Sc<sub>2</sub>ZnN (Cmcm); r²SCAN; width of the spectral range with hyperbolic behavior 0.00 eV; chroma C* 4; L* colour parameter 72; colour coordinate a* 4; CIE 1976 colour parameter b* 2; minimum principal-axis plasma energy ħω_p,min 1.37 eV
Zr6MoZn5 (Cmmm); r²SCAN; width of the spectral range with hyperbolic behavior 0.00 eV; chroma C* 2; L* colour parameter 79; colour coordinate a* -1; CIE 1976 colour parameter b* 2; minimum principal-axis plasma energy ħω_p,min 1.94 eV
Sc4CoGe8 (Pmm2); r²SCAN; width of the spectral range with hyperbolic behavior 0.00 eV; chroma C* 1; L* colour parameter 77; colour coordinate a* 1; CIE 1976 colour parameter b* -1; minimum principal-axis plasma energy ħω_p,min 2.22 eV
Hf<sub>3</sub>Ni<sub>2</sub>Si<sub>3</sub> (Cmcm); r²SCAN; width of the spectral range with hyperbolic behavior 0.00 eV; chroma C* 3; L* colour parameter 75; colour coordinate a* -1; CIE 1976 colour parameter b* 3; minimum principal-axis plasma energy ħω_p,min 2.74 eV
hexagonal FeGe (P6/mmm); r²SCAN; width of the spectral range with hyperbolic behavior 0.00 eV; chroma C* 2; L* colour parameter 77; colour coordinate a* -1; CIE 1976 colour parameter b* 2; minimum principal-axis plasma energy ħω_p,min 2.14 eV
Ta3Al (Pm-3n); r²SCAN; width of the spectral range with hyperbolic behavior 0.00 eV; chroma C* 4; L* colour parameter 82; colour coordinate a* -2; CIE 1976 colour parameter b* 3; minimum principal-axis plasma energy ħω_p,min 4.60 eV
Cu<sub>3</sub>Cr<sub>4</sub>Se<sub>8</sub> (Imm2); r²SCAN; width of the spectral range with hyperbolic behavior 0.00 eV; chroma C* 4; L* colour parameter 68; colour coordinate a* -3; CIE 1976 colour parameter b* 2; minimum principal-axis plasma energy ħω_p,min 1.71 eV
Ti<sub>3</sub>NbIr<sub>2</sub> (P4mm); r²SCAN; width of the spectral range with hyperbolic behavior 0.00 eV; chroma C* 3; L* colour parameter 80; colour coordinate a* 0.00; CIE 1976 colour parameter b* -3; minimum principal-axis plasma energy ħω_p,min 2.28 eV